PBE0-D3(BJ)//ωB97X-D3(BJ) gives the dissociation of gaseous FeI(CO)2 into FeI(CO) and CO (remark: not checked against measurements) a bond dissociation energy at 0 K of 0.85 eV.
r²SCAN-D4//ωB97X-D3(BJ) gives the gas-phase dissociation ZnMe2(py) → ZnMe(py) + CH3 (py: pyridine) (remark: not checked against measurements) a bond dissociation energy at 0 K of 2.70 eV.
r²SCAN-D4//ωB97X-D3(BJ) gives the gas-phase dissociation Ga(allyl)3 → Ga(allyl)2 + allyl (remark: not checked against measurements) a bond dissociation energy at 0 K of 2.12 eV.
CCSD(T)//ωB97X-D3(BJ) gives the gas-phase dissociation Si(NMe2)(OMe) → Si(NMe2) + OCH3 (remark: not checked against measurements) a bond dissociation energy at 0 K of 4.61 eV.